First-principles data

Within r²SCAN, an O atom (bonded to 2 In and 1 Ga; 1.79 Å from the defect) at an O vacancy holding two H (charge +2; as one H on metal and a hydroxyl; the missing O was bonded to 3 In and 1 Zn; nearest metals In at 2.1 Å, In at 2.1 Å, In at 2.6 Å, Zn at 2.7 Å and Ga at 3.2 Å) in amorphous InGaZnO₄ quenched at 3 K/ps (remark: not checked against measurements; a learned potential made the glass; without the cell's charged background, about 0.2 eV higher per unit of positive charge; with the core hole its sign may differ) is found to have an initial-state O 1s core-level binding energy shift relative to the O average in the defect-free film of 0.05 eV and a change in the atom's initial-state O 1s binding energy on introducing the defect of 0.40 eV.